Calculated properties

PBE gives a neutral missing nitrogen atom (V_N) (next to 1 Mo and 3 W) in Mo2N4TaW (No. 156) (32-atom cell, μi = μi(pure element)) (remark: doubtful: it includes the strain energy of another functional's geometry) a formation energy E_f of 1.01 eV.

PBE predicts that a neutral missing oxygen atom (V_O) in rutile HfO2 (supercell of 24 atoms, under hafnium-rich conditions) (remark: doubtful: it includes the strain energy of another functional's geometry) has a formation energy E_f of 1.59 eV.